LuFe4Ge2 [P42/mnm]
functional: DFT-HSE06
net magnetization: 1.49 Bohr magnetons per atom

tetragonal Fe2CoB2 [P4/mbm, no. 127]
functional: DFT-r2SCAN
net magnetization: 1.25 Bohr magnetons per atom